Within HSE, orthorhombic NbCu<sub>3</sub>S<sub>2</sub>Te<sub>2</sub> (space group #35) (remark: doubtful: it includes the strain energy of another functional's geometry) is found to have a ΔH<sub>f</sub> of -0.6 eV/atom. Within HSE, hexagonal rubidium zinc phosphide RbZnP (space group #194) is found to have a ΔH<sub>f</sub> of -0.5 eV/atom. monoclinic Au-Sn compound AuSn (space group #11) was studied in LAK (remark: doubtful: it includes the strain energy of another functional's geometry), where its ΔH<sub>f</sub> equals 0.1 eV/atom. Experimentally, AuSn (hexagonal, P63/mmc) has a formation enthalpy of -30.5 kJ/mol (298 K). rhombohedral cesium iridium selenide CsIrSe<sub>2</sub> (space group #160) was studied in LDA (remark: doubtful: it includes the strain energy of another functional's geometry), where its ΔH<sub>f</sub> equals -0.6 eV/atom. Zr3Au2Cd (space group P4/mmm) was studied in LDA, where its ΔH<sub>f</sub> equals -0.4 eV/atom. Within OFR2, cubic hafnium niobium carbide HfNb<sub>3</sub>C<sub>4</sub> (space group #221) is found to have a ΔH<sub>f</sub> of -0.8 eV/atom. Within TM, TaAsO (space group P21/c) is found to have a ΔH<sub>f</sub> of -1.3 eV/atom. Within r²SCAN, cubic Ni-Cu-Sn compound NiCu<sub>4</sub>Sn (space group #216) is found to have a ΔH<sub>f</sub> of 0.1 eV/atom. Within LDA, LaP2O4I (space group P4/mmm) is found to have a ΔH<sub>f</sub> of -1.8 eV/atom. Within GGA-PBEsol, tetragonal Ba-Sr-Mg-Ag compound Ba<sub>2</sub>SrMgAg<sub>2</sub> (space group #139) is found to have a ΔH<sub>f</sub> of -0.2 eV/atom. Within HSE, hexagonal lanthanum platinum palladium phosphide La<sub>2</sub>PtPdP<sub>2</sub> (space group #187) (remark: doubtful: it includes the strain energy of another functional's geometry) is found to have a ΔH<sub>f</sub> of -1.6 eV/atom. Within r²SCAN, HfZr2C2 (space group R-3m) is found to have a ΔH<sub>f</sub> of -0.9 eV/atom. trigonal scandium gallium aluminum phosphide ScGa<sub>4</sub>AlP<sub>6</sub> (space group #156) was studied in r²SCAN, where its ΔH<sub>f</sub> equals -0.6 eV/atom. tetragonal Ca-Sc-Os compound Ca<sub>3</sub>Sc<sub>2</sub>Os (space group #123) was studied in HSE, where its ΔH<sub>f</sub> equals -0.1 eV/atom. Within GGA-PBEsol, monoclinic Cd<sub>4</sub>PbS<sub>3</sub>Se<sub>2</sub> (space group #12) is found to have a ΔH<sub>f</sub> of -0.5 eV/atom. Within r2SCAN+SOC, BaSrAg2Ga2 (space group P-3m1) is found to have a ΔH<sub>f</sub> of -0.3 eV/atom.